We ran r²SCAN on InLaAl2Si [I4mm, #107] and found that its average DOS within approximately ±0.2 eV of the Fermi level is 0.393 states/eV per atom, its Drude ħω_p (rms average over x, y and z) is 4.584 eV, its Drude plasma frequency for light polarized in the basal plane is 4.493 eV, its Drude ħω_p (c-axis component) is 4.761 eV, its direction-averaged ρλ is 16.55 10⁻¹⁶ Ω m² and its basal-plane ρλ is 17.08 10⁻¹⁶ Ω m². When CoTi4P [I422, #97] is calculated with HSE, the average DOS within approximately ±0.2 eV of the Fermi level is 0.654 states/eV per atom. We ran DFT-LDA on MgScIrNi [F-43m] and found that its average DOS within approximately ±0.2 eV of the Fermi level is 0.340 states/eV per atom and its Fermi velocity averaged over the Fermi surface is 4.316 10⁵ m/s. When GaCuYCa [F-43m, #216] is calculated with r2SCAN+rVV10, the average DOS within approximately ±0.2 eV of the Fermi level is 0.519 states/eV per atom and the Fermi velocity averaged over the Fermi surface is 5.356 10⁵ m/s. We ran DFT-LDA on Au2Sc2C [R-3m, #166] and found that its average DOS within approximately ±0.2 eV of the Fermi level is 0.257 states/eV per atom. When Mo3Nb2W [Cmmm, #65] is calculated with r2SCAN+D3(BJ)+SOC, the average DOS within approximately ±0.2 eV of the Fermi level is 0.488 states/eV per atom. When rhombohedral Bi [R-3m] (+3% uniaxial strain along [1-100]) is calculated with r2SCAN+rVV10, the average DOS within approximately ±0.2 eV of the Fermi level is 0.066 states/eV per atom, the E(ε) − E(0) is 4.063 meV atom⁻¹ and the uniaxial normal stress (compression negative) is 0.622 GPa. When CdSnS2 [P-3m1, #164] (on the lattice of SnHgS2) is calculated with AM05, the average DOS within approximately ±0.2 eV of the Fermi level is 0.242 states/eV per atom and the Fermi velocity averaged over the Fermi surface is 3.816 10⁵ m/s. When Al2Ga3AsSb4 [R3m, #160] (-1.6% uniaxial strain along [0001]) is calculated with SCAN, the average DOS within approximately ±0.2 eV of the Fermi level is 0.041 states/eV per atom. When HfZrMo2Si2 [Cm] is calculated with GGA-PBEsol, the average DOS within approximately ±0.2 eV of the Fermi level is 0.579 states/eV per atom, the polycrystalline shear modulus in the Voigt-Reuss-Hill approximation is 105.5 GPa, the Young's modulus E in the Hill approximation is 266.9 GPa, the Drude ħω_p (rms average over x, y and z) is 2.276 eV, the direction-averaged ρλ is 29.89 10⁻¹⁶ Ω m² and the polycrystalline Poisson's ratio ν (Hill average) is 0.265. We ran EV93 on alpha-Cr2Ti (+1% uniaxial strain along [111]) and found that its average DOS within approximately ±0.2 eV of the Fermi level is 0.523 states/eV per atom. When NiMo2W [I4/mmm, #139] is calculated with HSE, the average DOS within approximately ±0.2 eV of the Fermi level is 0.671 states/eV per atom and the Fermi velocity averaged over the Fermi surface is 4.441 10⁵ m/s.